First-principles data

crystal & system & theory & remark & E$_{act}$ (adsorbed reactants → TS) [eV] & TS energy relative to isolated reactants [eV] & activation energy of the reverse reaction starting from the adsorbed products [eV] \\
\hline
hydrogen-terminated silicon (110) with one Si-H bond per top-layer atom & etch step (*Si)(*SiH)2SiF + HF(g) + HF(g) → (*Si)(*SiH)SiF2 + *SiH2 + HF(g) (HF breaking the Si-Si chain bond, with a second HF as the proton's relay), lateral cell size: 1.25 nm² & RPBE//r2SCAN+rVV10 & r2SCAN+rVV10 missed its lab check on barriers; a lower path may exist & 2.29 & 1.99 & 1.85 \\